Calculations on BaSr2Ti2SnO9 in #156 ((11-20) in-plane biaxial strain of +3%, no out-of-plane cell relaxation) with PBE yield a calculated minimum direct band gap of 2.629 eV. Calculations on TiSi3O8 in #166 with PBEsol yield a hole eff. mass (directional harmonic avg.) of 1.473 m_e. Calculations on InGa3AlP5 in #8 (lattice fixed to that of InGa3AlAs5) with LDA yield a calculated electronic band gap of 0.33 eV. With PBE, we obtain for MgZnS2 in #156 a frequency of the lowest Γ-point optical mode (negative values denote imaginary frequencies) of 76.47 cm⁻¹. Calculations on Co2NiFe in I4/mmm with PET-OMat-S (machine-learned potential) yield a V/N of 11.1 Å^3/atom. With rev-vdW-DF2, we obtain for SbBN2 in #160 a formation energy of 0.27 eV per atom. Calculations on TaRuCuCo in Pmmm (at 7.5 GPa) with r2SCAN yield a V/N of 12.9 Å^3/atom. With LAK, we obtain for cubic GeTiO3 an effective mass of electrons of 0.31 m_e. With PBE, we obtain for Ga3AlAs4 in Pmm2 a mean nearest-neighbour (NN) spacing of 2.490 Å, a cell parameter a of 4.074 Å, a b lattice parameter of 8.147 Å, a c of 5.758 Å and a ⟨d_NN⟩ (Ga site, 4-fold coordination) of 2.498 Å. With PBE, we obtain for KLiTa2O6 in #146 ((0001) in-plane biaxial strain of -2.4%) an effective mass of electrons of 1.15 m_e. Calculations on In4SbBi3 in #51 (+6.75% [100]/[001] shear strain) with PBE yield a shear stress of 0.839 GPa. With revTPSS, we obtain for K2TaBiO6 in #123 (under 10 GPa) a calculated electronic band gap of 0.00 eV. Calculations on In2GaS3 in #71 ((001) in-plane biaxial strain of -1.5%) with PBE yield a cell parameter a of 3.834 Å, a b lattice parameter of 5.634 Å, a c of 11.95 Å, a mass per unit volume of 5.088 g cm⁻³, a mean nearest-neighbour (NN) spacing of 2.739 Å and a shortest S–neighbor distance in the first coordination shell of 2.714 Å. Calculations on Ge2Pb3C3Sn2 in #160 with AM05 yield an electronic density of states near the Fermi level (within about 0.2 eV) of 0.249 states/eV per atom. Calculations on Cs4TiSnI12 in #166 with PBE yield an effective mass of electrons of 0.43 m_e. Calculations on Mg6O5S in #10 (under uniaxial strain of -1.5% in the [010] direction) with MACE-MPA-0 (machine-learned potential) yield a V/N of 10.8 Å^3/atom. Calculations on sodium octafluoroprotactinate(V) in #139 (under uniaxial strain of +1.2% in the [001] direction) with PBEsol yield a frequency of the lowest Γ-point optical mode (negative values denote imaginary frequencies) of 46.23 cm⁻¹, a direction-averaged optical dielectric constant of 2.261, a zero-frequency electronic refractive index (directional average) of 1.504 and a signed birefringence (n_ε − n_ω) of -0.012. With optB88-vdW, we obtain for hafnium diselenide in #194 a frequency of the lowest Γ-point optical mode (negative values denote imaginary frequencies) of 24.04 cm⁻¹. Calculations on Al4Se3S in #156 with r2SCAN+D4 yield a hole eff. mass (directional harmonic avg.) of 0.573 m_e. With optB88-vdW, we obtain for MoReS2Se2 in #187 ((0001) in-plane biaxial strain of +3.6%, no out-of-plane cell relaxation) an electronic density of states near the Fermi level (within about 0.2 eV) of 0.639 states/eV per atom. With PET-OMat-S (machine-learned potential), we obtain for cristobalite-type boron arsenate ((110) in-plane biaxial strain of -0.75%) a strain energy of 0.504 meV atom⁻¹ and an average in-plane normal stress (+ tensile, − compressive) of -0.909 GPa. With PBEsol, we obtain for Fe3CoB4 in #44 a V/N of 7.8 Å^3/atom. Calculations on WMoSSe3 in #156 (under uniaxial strain of +2% in the [11-20] direction) with B3LYP yield a calculated minimum direct band gap of 1.770 eV. With PET-OMat-S (machine-learned potential), we obtain for Ti4Mo2BN in P-3m1 a frequency of the lowest Γ-point optical mode (negative values denote imaginary frequencies) of -72.49 cm⁻¹.